Simulation summary

crystal & space group & system & theory & remark & result \\
\hline
C & Fd-3m, #227 & C recoil, 184-atom simulation box at 0 K, 4 bonded C neighbours, knock-on along [-1 -0.32 -0.49] at 54° to the direction towards one of them, C atom 2.9 Å forward along the recoil axis and 0.4 Å off it & r²SCAN molecular dynamics & - & peak kinetic energy of the most energetic secondary recoil for a primary recoil of 39.1 eV 10.8 eV; peak kinetic energy of the most energetic secondary recoil for a primary recoil of 42.8 eV 13.7 eV \\
a-Si3N4 surface bearing 4.3 NH2 groups and 4.3 NH groups per nm² & - & reaction [C2F3O2]* + MoCl5 → Cl* + [C2F3O2]MoCl4 at a full inhibitor layer of CF3COOH (bound by CF3COOH + NH2* → C2O2F3* + NH3; 3.4 per nm²), 1.16 nm² surface unit cell, gas-phase pressure of 10 Pa & transition-state theory on optB88-vdW//r²SCAN+rVV10 & not checked against measurements; its edge-sharing tetrahedra may be unusually reactive; one patch of a glass that a learned potential made; the slab has a lower form; with estimated vibrations & log10 of the forward rate constant from the adsorbed state (s⁻¹) at 400 °C -3.7 \\
I in place of one Si atom 3.0 Å below the Co/Si-terminated CoSi(100) surface & - & - & r²SCAN+rVV10 on rescaled rev-vdW-DF2 geometries & the same calculation in rev-vdW-DF2 missed its lab check on pure metals; the slab may have a lower magnetic state; the clean slab may be magnetic & substitution energy ΔE_sub (I source: HI gas minus 0.5 H2, Si sink: solid Si) 5.53 eV \\
α-AlF3 & R-3c, #167 & silicon-for-fluorine substitution & DD-RSH-CAM & a charge may not be stable; the host's gap may be too wide & (−2/−3) level relative to the valence band maximum 13.23 eV; (−2/−3) level's depth below the conduction band minimum 2.28 eV \\
InGaZnO4 & P2/m & Si on Ga's site next to a vacancy of O, with its cations ordered, on the O site with 1 Ga + 3 In neighbours at a mean 2.15 Å, net spin 1 μB at charge +2 and 0 μB at charge +1, in a metastable form at charge +1 & HSE06 + one-dimensional multiphonon theory & one charge is never the lowest (negative U); the pair isn't bound at some charges; from an extrapolated curve; near or past the s-wave limit, so it only shows fast capture; such values missed their lab check badly, and real capture can be far faster & direct nonradiative multiphonon electron capture cross section at room temperature, initial charge state +2 1.9e-12 cm²; direct nonradiative multiphonon electron capture cross section at T = 150 K, initial charge state +2 2.7e-12 cm²; direct nonradiative multiphonon electron capture cross section at T = 450 K, initial charge state +2 1.5e-12 cm²; electron trapping coefficient at room temperature via direct multiphonon emission, trap charge state +2 prior to capture 4.4e-05 cm³/s; local Arrhenius activation energy of the electron-capture cross-section σ_n at about 300 K, trap charge +2 before capture -0.01 eV \\
a-Ga-Zn-O (cation ratio Ga:Zn = 1:5) & - & Ga atom (neighbours O at 1.83, 1.84, 1.87 and 1.93 Å; nearest metal Zn at 2.87 Å), defect-free quenched configuration #1 & r²SCAN ΔSCF & not checked against measurements; a learned potential made the glass & Ga 2p XPS binding energy shift vs. the mean over Ga atoms in the defect-free film 0.09 eV \\
wurtzite CoO(0001) with 5.7 bridging OH per nm² (a model of cobalt's native oxide), carrying the product of MoCl5 → MoCl4* + Cl* & - & reaction MoCl4* + H2 → MoHCl3* + HCl, 1.40 nm² surface unit cell, gas-phase pressure of 10 Pa & transition-state theory on optB88-vdW//r²SCAN+rVV10 & not checked against measurements; other bonds change too; the precursor's own reaction is doubtful; this method nearly closes the oxide's gap & E_A (Arrhenius) for volatile product desorption at 250 °C 0.91 eV; lg(k_des/s⁻¹) for gaseous product desorption, T = 250 °C 6.8 \\
bare Co(0001) & - & surface Co atom (bonded to 9 Co, and to Hf of the adsorbate; 0.1 Å below the adsorbate-free surface's top heavy atom) beside the adsorbed product of the step HfCl4 → HfCl3* + Cl*, coverage 1.19 per nm² & RPBE ΔSCF on r²SCAN+rVV10 geometries & its lab check passed, but had no case like this; its calibration, in a metal, may not carry over; the product may have lower forms; about the mean of a spin-split line & binding energy of the Co 2p3/2 photoemission line (zero at the Fermi level, calibrated using one measured line) 778.38 eV \\
gas-phase reaction of IrCl(CO)3 with NH3 giving the oxidative-addition product IrH(NH2)Cl(CO)3 & - & - & transition-state theory with Eckart tunneling on ωB97M-V//ωB97X-D3(BJ) & this method missed its lab check on rates; may be far slower at low pressure & log10 of the per-collision reaction probability at 100 °C in the high-pressure limit -27.3; log10 of the per-collision reaction probability at 200 °C in the high-pressure limit -22.6; log10 of the per-collision reaction probability at 300 °C in the high-pressure limit -19.4; log10 of the per-collision reaction probability at 400 °C in the high-pressure limit -17.1 \\
AlH(CH3)2I/θ-CuAl2(001) (Al-terminated) & - & - & r²SCAN+rVV10//rev-vdW-DF2 & the same calculation in rev-vdW-DF2 missed its lab check & ΔE_form (ref. Al(s), CH4(g), HI(g), H2(g)) -1.44 eV \\
zinc-blende ZnS(110), with one H2S for each top Zn, a third of them split into SH and H & - & N atom (in C6H18HfN3; bonded to 2 C and Hf; one of 3 alike) of the adsorbed product of the step S-H* + Hf(NMe2)4 → S-Hf(NMe2)3* + HNMe2, 0.82 nm⁻² coverage & PBEsol ΔSCF on r²SCAN+rVV10 geometries & its lab check passed, but had no case like this; the surface is metastable, as it has a lower form; the product may have lower forms & N 1s core-electron binding energy (CEBE) from the adsorbate-free substrate's vacuum level on a scale anchored to one measured line 402.45 eV \\
CH3CHCH2 on the Si-terminated (10-12) surface of TaSi2 & - & - & r²SCAN+rVV10//rev-vdW-DF2 & the same calculation in rev-vdW-DF2 missed its lab check on binding energies & harmonic Gibbs free energy of adsorption at 10 Pa and 200 °C 0.12 eV; harmonic Gibbs free energy of adsorption at 10 Pa and 300 °C 0.40 eV; harmonic Gibbs free energy of adsorption at 10 Pa and 400 °C 0.68 eV \\
the reaction NbCp(CO)4* → Nb(cyclo[CCHCHCHCH])(CO)4* + H* on Si-terminated NbSi2(10-12) & - & - & harmonic transition-state theory on RPBE//rev-vdW-DF2 & the surface itself rearranges; the barrier may be far too high, as the path may not begin at the reactant's lowest pose; only an estimate, as no saddle converged & base-10 logarithm of the per-site reverse rate constant in s⁻¹ at 300 °C and unit coverages 4.4; log10 of the reactive sticking probability at 300 °C -22.6 \\
amorphous SiO2 slab bearing 4.1 OH per square nanometer of surface & - & band of the umbrella of CH3 bonded to N (mixed with the antisymmetric deformation of CH3 bonded to N; 4 modes per cell) at the reacting site before the step O-H* + O-Hf(NEtMe)3* → (O)2Hf(NEtMe)2* + HNEtMe (earlier: Hf(NEtMe)4 binds at O-H and loses NEtMe as HNEtMe), 1.5 nm² per periodic cell & r²SCAN+rVV10 & not checked against measurements; one small patch, and a learned potential made the glass & surface-normal component of the infrared intensity per cell 9.3 km/mol \\
clean C54-TiSi2(001) & - & reaction HfCl4 → HfCl3* + Cl* at a full inhibitor layer of 3-hexyne (bound by hexyne → C6H9* + H*; 2.6 per nm²), less one molecule per cell,, 1.57 nm² surface unit cell, gas-phase pressure of 10 Pa & transition-state theory on rev-vdW-DF2//r²SCAN+rVV10 & not checked against measurements; from a constrained structure, not a true saddle; the product can fall back, so it assumes a further step that takes 1 s; the slab has a lower form; with estimated vibrations & log10 of net reaction events per site per second at 150 °C, disregarding competing reactions -6.1; log10 of net reaction events per site per second at 250 °C, disregarding competing reactions -4.9; log10 of net reaction events per site per second at 350 °C, disregarding competing reactions -4.1 \\
clean α-Al2O3(0001) & - & surface Al atom (bonded to 3 O, and to C of the adsorbate; 0.5 Å above the adsorbate-free surface's top heavy atom; one of 2 alike) beside intact adsorbed MgCp2, 0.73 nm⁻² coverage & PBEsol ΔSCF on r²SCAN+rVV10 geometries & its lab check passed, but had no case like this; partly dissociated, with a bond stretched by over 18% & Al 2p3/2 CLS relative to the substrate component -0.47 eV \\
Mg-Ti co-doped wurtzite AlN with 4.17% Mg and 4.17% Ti on the cation sites & - & fully relaxed Al44Mg2Ti2N48 supercell, one special quasi-random structure & DFT-LDA & - & ε_11^S (static, ⊥ c) 8.44; low-frequency dielectric constant for E ∥ c, clamped cell 10.24 \\
Ta2N & P-31m, #162 & chlorine interstitial migration, at rest Cl takes a site of N and pushes that atom out, in the fastest direction, within the (001) plane, under 1 bar of Cl2, as if the solution stayed dilute and no compound formed & r²SCAN + harmonic transition-state theory & not checked against measurements; the lowest interstitial has a host atom off its site, which may take a high barrier to reach; the small cell strains the saddle, raising its energy; reaching this path from the most stable site may cost more & log10 permeability in atoms/(m·s) at 100 °C -63.3; log10 permeability in atoms/(m·s) at 400 °C -27.6; log10 permeability in atoms/(m·s) at 800 °C -11.0 \\
SiH(NMe2)3 adsorbed on fluorinated monoclinic HfO2(001), with 7.6 bridging F per nm² & - & not dissociated, surface concentration 0.95E14 cm-2 & r²SCAN+rVV10 & partly dissociated, with a bond stretched by over 18%; one of several forms of this termination; the surface is metastable, as it has a lower form & net Bader charge of the adsorbate 0.34 e; shift in the local vacuum level above the surface upon adsorption -0.91 eV \\
post-reactive complex for HfCl4 + SiHCl3 → Hf(SiCl3)Cl3 + HCl (silylation, gas phase) & - & singlet spin state & ωB97X-D3(BJ) & - & d(H–Cl) for the bond formed by the reaction 1.30 Å; Mayer bond order (MBO) of the H–Cl bond created during the reaction 0.89 \\
gas-phase dissociative electron attachment e⁻ + InMe2(OtBu) → InMe2 + OtBu⁻ & - & - & r²SCAN-D4//ωB97X-D3(BJ) & not checked against measurements & thermodynamic threshold energy at 0 K 1.55 eV \\
bare W(110) & - & (cyclopentadienyl)tris(dimethylamido)hafnium adsorbed on a full inhibitor layer of (dimethylamino)trimethylsilane (bound by SiMe3(NMe2) → SiC5H14N* + ½ H2; 2.0 per nm²), 1.48 nm² cell & r²SCAN+rVV10 & - & nearest-neighbor distance from the molecule's C to inhibitor H 2.58 Å; precursor Hf height relative to the top of the undisturbed layer (highest heavy atom) 2.7 Å; total Bader charge of the adsorbed molecule 0.00 e \\
Ru & Fm-3m & in tension along [111], other stresses relaxed & r²SCAN & - & tensile stress (true) at 1% extension 5.92 GPa; tensile stress (true) at 2.5% extension 14.2 GPa \\
perovskite CaHfO3 & - & (001) film at -2% biaxial strain, space group P21/m, pseudocubic axes a ≤ b & PBEsol on r²SCAN+rVV10 geometries & not checked against measurements & mean Z*_aa(Ca) 2.44 e; average Born dynamical charge of Ca along b 2.34 e; ⟨Z*_cc⟩ of Ca 2.47 e; mean Z*_aa(Hf) 5.68 e; average Born dynamical charge of Hf along b 5.56 e; ⟨Z*_cc⟩ of Hf 5.57 e \\